First-principles data

formula, space group, system, theory, remark, result
AuCsSe₃, "C2/c, no. 15", "(001) face, 14.1 Å thick film", HISS+SOC, -, calculated smallest direct gap 2.735 eV
Mg₃Sr₄, "Cmmm, no. 65", "silver incorporated on the magnesium sublattice (Ag_Mg), 1 of 12 replaced", HSE06 hybrid DFT, -, substitution energy 0.02 eV
Sn₂Al₃RuSc₃, "P6̄2m, no. 189", -, r2SCAN meta-GGA, -, calculated band gap 0.00 eV
Fe₂K₆O₅, "Cm, no. 8", "neutral vacancy on the potassium sublattice (V_K) (4-fold site), cell size N_atoms = 26", HSE06 hybrid DFT, -, largest shift of a host atom 3.356 Å
RuS, -, "neutral Ru vacancy in a sheet, 36-atom cell", vdW-DF3-opt2, -, density of states within about 0.4 eV of the Fermi level 0.333 states/eV per atom
Ga₂In₄Te₃Se₃, "Cm, no. 8", -, mTASK, -, calculated widest gap near the Fermi level 1.417 eV; calculated gap between filled and empty levels 1.417 eV
Al₂CuPt₃, "P4/mmm, no. 123", "neutral copper antisite on the aluminum site (Cu_Al), 24-site supercell, all Δμ = 0 relative to the elemental phases", MS-PBEl, doubtful: it includes the strain energy of another functional's geometry, formation energy 1.23 eV
In₄AuNi, "P4/mmm, no. 123", "neutral indium antisite on the gold site (In_Au), 24-site supercell, all Δμ = 0 relative to the elemental phases", r2SCAN meta-GGA, -, formation energy 1.17 eV